gallium(III) arsenide, Au(i) defect, charge +1, no free-carrier scattering, 1e20 defects/cm³ by PBEsol (partly with r2SCAN force constants) + T-matrix and Boltzmann transport (remark: the same calculation in r2SCAN missed its lab check on dopants that give free carriers; the defect's scattering is probably a little low; rough, as an atom is too loosely held to be harmonic) -> mean phonon-defect scattering rate at 0.5 THz (force-constant perturbation only) 0.070 ns⁻¹, mean phonon-defect scattering rate at 1 THz (force-constant perturbation only) 1.9 ns⁻¹, mean phonon-defect scattering rate at 1.5 THz (force-constant perturbation only) 73 ns⁻¹, mean phonon-defect scattering rate at 2 THz (force-constant perturbation only) 84 ns⁻¹, mean phonon-defect scattering rate at 3 THz (force-constant perturbation only) 77 ns⁻¹, mean phonon-defect scattering rate at 4 THz (force-constant perturbation only) 120 ns⁻¹
elemental silicon, Cu(i) defect, neutral, 1 unpaired electron, 1e20 defects/cm³ by PBEsol (partly with r2SCAN force constants) + T-matrix and Boltzmann transport (remark: the same calculation in r2SCAN missed its lab check; leaves out scattering by the defect's spin or reorientation; sensitive to a small gap between the defect's levels) -> mean phonon-defect scattering rate at 1 THz (force-constant perturbation only) 0.059 ns⁻¹, mean phonon-defect scattering rate at 1.5 THz (force-constant perturbation only) 0.36 ns⁻¹, mean phonon-defect scattering rate at 2 THz (force-constant perturbation only) 1.7 ns⁻¹, mean phonon-defect scattering rate at 3 THz (force-constant perturbation only) 130 ns⁻¹, mean phonon-defect scattering rate at 4 THz (force-constant perturbation only) 49 ns⁻¹, mean phonon-defect scattering rate at 6 THz (force-constant perturbation only) 31 ns⁻¹
zinc-blende boron monophosphide (F-43m), W(B) defect, neutral, 1 unpaired electron, 1e20 defects/cm³ by HSE06 (partly with r2SCAN force constants) + T-matrix and Boltzmann transport (remark: the same calculation in r2SCAN missed its lab check; leaves out scattering by the defect's spin or reorientation; rough, as its electronic state depends on the k-points; the force constants are rough) -> mean phonon-defect scattering rate at 1.5 THz (force-constant perturbation only) 0.22 ns⁻¹, mean phonon-defect scattering rate at 2 THz (force-constant perturbation only) 0.70 ns⁻¹, mean phonon-defect scattering rate at 3 THz (force-constant perturbation only) 3.6 ns⁻¹, mean phonon-defect scattering rate at 4 THz (force-constant perturbation only) 12 ns⁻¹, mean phonon-defect scattering rate at 6 THz (force-constant perturbation only) 150 ns⁻¹, mean phonon-defect scattering rate at 8 THz (force-constant perturbation only) 190 ns⁻¹
rutile SnO2 (P42/mnm), Cr on Sn's site, neutral, 2 unpaired electrons, 1e20 defects/cm³ by HSE06 (partly with r2SCAN force constants) + T-matrix and Boltzmann transport (remark: the same calculation in r2SCAN missed its lab check; leaves out scattering by the defect's spin or reorientation) -> mean phonon-defect scattering rate at 1.5 THz (force-constant perturbation only) 0.53 ns⁻¹, mean phonon-defect scattering rate at 2 THz (force-constant perturbation only) 1.6 ns⁻¹, mean phonon-defect scattering rate at 3 THz (force-constant perturbation only) 8.1 ns⁻¹, mean phonon-defect scattering rate at 4 THz (force-constant perturbation only) 33 ns⁻¹, mean phonon-defect scattering rate at 6 THz (force-constant perturbation only) 36 ns⁻¹, mean phonon-defect scattering rate at 8 THz (force-constant perturbation only) 85 ns⁻¹